Simulation summary

compound & space group & case & theory & remark & substitution energy [eV] \\
\hline
Sr2GeTe4 & #40 & I incorporated on the Te sublattice (site 3 of 3), 1 out of 16 & r2SCAN+SOC & doubtful: it includes the strain energy of another functional's geometry & 0.0 \\
Pa3P4 & #220 & Cl incorporated on the P sublattice, 1 out of 16 & OFR2 & doubtful: it includes the strain energy of another functional's geometry & 0.2 \\
ordered In0.5Ga0.5Se & #187 & Br incorporated on the Se sublattice (site 2 of 4), 1 out of 24 & HSE06+D3(BJ) & doubtful: it includes the strain energy of another functional's geometry & 1.3 \\
titanium monoaluminide & #51 & Zr incorporated on the Ti sublattice (next to 6 Al and 6 Ti), 1 out of 16 & optB86b-vdW & doubtful: it includes the strain energy of another functional's geometry & 0.2 \\
zinc telluride & #181 & Ir incorporated on the Zn sublattice, 1 out of 12 & HSE06 hybrid DFT & doubtful & 2.3 \\
R-phase bismuth iron oxide & - & Co incorporated on the Fe sublattice, 1 out of 6 & r2SCAN meta-GGA & - & 1.5 \\
In4BiTe2 & #141 & Cl incorporated on the Te sublattice, 1 out of 8 & r2SCAN meta-GGA & - & -0.9 \\
Ag2CdSnSe4 & I-42m & Cl substituting for Se, 1 in 20 & PET-OMat-S+D3(BJ) (machine-learned potential) & - & -0.5 \\